Simulation summary

formula	case	method	remark	result
methylated a-SiO2 slab modeling SiOCH, bearing 2.8 Si-CH3 groups and 1.4 OH groups per nm²	H2 adsorbed on a full inhibitor layer of hexamethyldisilazane (bound by SiMe3(NHSiMe3) + H* → SiC3H9* + SiC3H11N; 0.7 per nm²), 1.45 nm² supercell, gas pressure 10 Pa	transition-state theory on ωB97M-V//r²SCAN+rVV10	r2SCAN+rVV10 missed its lab check on layers' densities and losses; one patch of a glass that a learned potential made; the slab may have a lower form	log10 of the equilibrium fractional coverage by the intact molecule, ignoring reactions (250 °C) -7.7
clean (0001) surface of ruthenium	tricarbonyl(trimethylenemethane)ruthenium adsorbed on a full inhibitor layer of isopropanol (bound by iPrOH → C3H7O* + ½ H2; 3.8 per nm²), 1.57 nm² supercell, gas pressure 10 Pa	transition-state theory on rev-vdW-DF2//r²SCAN+rVV10	not checked against measurements; it binds more strongly between the inhibitors; with estimated vibrations	log10 of the equilibrium fractional coverage by the intact molecule, ignoring reactions (250 °C) -11.0
clean (110) surface of tungsten	bis(tert-butylimido)bis(dimethylamido)molybdenum adsorbed on a full inhibitor layer of trimethoxy(propyl)silane (bound by Si(nPr)(OMe)3 → SiC5H13O2* + CH2O* + ½ H2; 2.0 per nm²), 1.48 nm² supercell, gas pressure 10 Pa	transition-state theory on rev-vdW-DF2//r²SCAN+rVV10	not checked against measurements; with estimated vibrations	log10 of the equilibrium fractional coverage by the intact molecule, ignoring reactions (250 °C) -9.4
amorphous TiO2 with 4.1 OH per nm²	MoO2Cl2 adsorbed on a full inhibitor layer of acetic acid (bound by AcOH + OH* → C2H3O2* + H2O; 4.1 per nm²), less one molecule per cell,, 1.46 nm² cell, gas at 10 Pa	transition-state theory on r²SCAN+rVV10	not checked against measurements; one patch of a glass that a learned potential made; with estimated vibrations	log10 of the equilibrium fractional coverage by the intact molecule, ignoring reactions (400 °C) -6.3
amorphous HfO2 surface bearing 6.7 OH groups per nm²	tetrakis(dimethylamido)hafnium adsorbed on a full inhibitor layer of (diethylamino)trimethylsilane (bound by SiMe3(NEt2) + H* → SiC3H9* + C4H11N; 2.5 per nm²), 1.19 nm² supercell, gas pressure 10 Pa	transition-state theory on optB88-vdW//r²SCAN+rVV10	not checked against measurements; one patch of a glass that a learned potential made; with estimated vibrations	log10 of the equilibrium fractional coverage by the intact molecule, ignoring reactions (250 °C) -5.0
amorphous Al2O3 surface bearing 7.2 OH groups per nm²	CF3C2H4SH adsorbed, 1.11 nm² supercell, gas pressure 10 Pa	transition-state theory on rev-vdW-DF2//r²SCAN+rVV10	not checked against measurements; one patch of a glass that a learned potential made; the slab has a lower form	log10 of the equilibrium fractional coverage by the intact molecule, ignoring reactions (250 °C) -6.7
AlN(0001) with a mixed 3:1 NH2:NH3 termination, one group on every top Al atom	bis(2,4-dimethylpentadienyl)ruthenium adsorbed, 1.00 nm² supercell, gas pressure 10 Pa	transition-state theory on HSE06-D3(BJ)//r²SCAN+rVV10	not checked against measurements; the polar slab has an unscreened field	log10 of the equilibrium fractional coverage by the intact molecule, ignoring reactions (250 °C) -7.3
amorphous Ta2O5 surface bearing 4.7 OH groups per nm²	tricarbonyl(trimethylenemethane)ruthenium adsorbed on a full inhibitor layer of ethanol (bound by EtOH + OH* → C2H5O* + H2O; 4.7 per nm²), 1.27 nm² supercell, gas pressure 10 Pa	transition-state theory on r²SCAN+rVV10	not checked against measurements; one patch of a glass that a learned potential made; the slab has a lower form; with estimated vibrations	log10 of the equilibrium fractional coverage by the intact molecule, ignoring reactions (250 °C) -9.4